DFT results

With r2SCAN, we obtain for a complex of an O vacancy and Sc at the Hf position in monoclinic hafnia in P2_1/c (O sublattice position coordinated by 4 Hf atoms, mean separation 2.20 Å, total spin magnetization 1 μB (charge state 0), 0 μB (charge state -1), metastable state of the 0 defect) a mass-weighted displacement ΔQ between the charge states (0/-1) of 2.72 amu^½ Å and a largest displacement of an atom between the charge states (0/-1) of 0.10 Å.
With r2SCAN, we obtain for a complex of a N vacancy and Ga at the Al position in w-aluminum nitride (total magnetization (μB): 1 for q = +2, 0 for q = +1) a mass-weighted displacement ΔQ between the charge states (+2/+1) of 3.00 amu^½ Å and a largest displacement of an atom between the charge states (+2/+1) of 0.37 Å.
Calculations on Au on Ga's site in zinc-blende GaAs in F-43m (net spin 1 μB at charge -1 and 0 μB at charge -2) with DD-r²SCAN yield a mass-weighted displacement ΔQ between the charge states (-1/-2) of 2.33 amu^½ Å and a largest displacement of an atom between the charge states (-1/-2) of 0.08 Å.
With DD-r²SCAN, we obtain for Na on Ca's site in CaF2 in Fm-3m (net spin 1 μB at charge 0 and 0 μB at charge -1) a mass-weighted displacement ΔQ between the charge states (0/-1) of 4.33 amu^½ Å and a largest displacement of an atom between the charge states (0/-1) of 0.49 Å.